r2SCAN+rVV10 predicts that the reaction Ru(C5H5)(CO)2* + H2 → RuH(CO)2* + CpH on amorphous Ta2O5 with 4.7 OH per nm², carrying the product of O-H* + RuCpEt(CO)2 → O-Ru(C5H5)(CO)2* + C2H6 (1.27 nm² cell) (remark: one patch of a glass that a learned potential made; the slab has a lower form) has a H–C separation at the saddle point for the bond that forms of 1.56 Å, a Ru–H separation at the saddle point for the bond that forms of 1.60 Å, an interatomic H–H distance at the TS for a bond that breaks of 1.88 Å and a lower bound for the imaginary normal-mode frequency of the first-order saddle point of 660 1/cm.

r2SCAN+rVV10 gives the reaction C8H11O2Si* + H* → C6H6 + C2H6O2Si* at a full inhibitor layer of trimethoxy(phenyl)silane (bound by SiPh(OMe)3 + H* → SiC8H11O2* + CH4O; 1.8 per nm²) on amorphous Al2O3 with 7.2 OH/nm² (in-plane cell area 1.11 nm²) (remark: one patch of a glass that a learned potential made; the slab has a lower form) a H–C separation at the saddle point for the bond that forms of 1.09 Å, a dTS(Si–C) of the bond cleaved in the reaction of 2.45 Å, a dTS(O–H) of the bond cleaved in the reaction of 2.12 Å and a lower bound for the imaginary normal-mode frequency of the first-order saddle point of 100 1/cm.

r2SCAN+rVV10 predicts that the reaction C7H18NSi* + H2O → SiMe3(NEt2) + OH* at a full inhibitor layer of (diethylamino)trimethylsilane (bound by SiMe3(NEt2) → SiC7H18N* + ½ H2; 2.0 per nm²) on clean tungsten (110) surface (in-plane cell area 1.48 nm²) has a H–C separation at the saddle point for the bond that forms of 1.66 Å, a dTS(O–H) of the bond cleaved in the reaction of 1.02 Å, a smallest of the 3 scissile carbon–tungsten bond distances at the transition state of 2.35 Å, a longest carbon–tungsten distance in the transition state among the 3 such bonds broken in the reaction of 3.95 Å, a dTS(N–W) of the bond cleaved in the reaction of 2.88 Å and a lower bound for the imaginary normal-mode frequency of the first-order saddle point of 146 1/cm.